Computed values

- O vacancy in amorphous In-Ga-Sn-Zn oxide (In:Ga:Sn:Zn = 2:1:1:2), 24 sampled sites that can trap electrons, Fermi level at the conduction band minimum: DFT-r2SCAN (remark: a learned potential made the glass; not checked against measurements) fraction of sites where charge state +2 has the lowest formation energy 92 %, fraction of sites where charge state 0 has the lowest formation energy 8 %